DFT results

Sr4Hf3ZrO12 (P4/m) by PBE => excess enthalpy over a mechanical mixture of I4/mcm SrHfO3 and I4/mcm SrZrO3 0.116 meV per atom